At the RPA@r2SCAN level, Ni3In2Sn [P6/mmm] shows a formation energy of -0.2 eV/atom. At the DFT-r2SCAN level, MgIn2SiO6 [R3] shows a V/N of 10 Å^3/atom. According to PET-OMAD-S (machine-learned potential), In2B3Sb5 [R3m] (remark: without LO-TO splitting) has an ω_max(Γ) of 612 1/cm. According to DFT-r2SCAN, LaCo2Si2 [I4/mmm] (at the lattice parameters of LaOs2Si2) has a product of resistivity and electron mean free path, averaged over directions of 13.31 10⁻¹⁶ Ω m², a ρλ perpendicular to the c-axis of 13.87 10⁻¹⁶ Ω m² and a product of resistivity and electron mean free path along the c direction of 12.31 10⁻¹⁶ Ω m².